First-principles data

| compound | space group | theory | result |
|---|---|---|---|
| cubic PuB12 | Fm-3m | SCAN+rVV10 | density of states within about 0.4 eV of the Fermi energy 0.216 states/eV per atom; spin polarization ratio near the Fermi energy 29.68 %; highest spin magnetic moment among all atomic sites 4.449 μB |
| orthorhombic Zr2TaMoGe2 | Pmc2_1 | DFT (r2SCAN) | density of states within about 0.4 eV of the Fermi energy 0.299 states/eV per atom |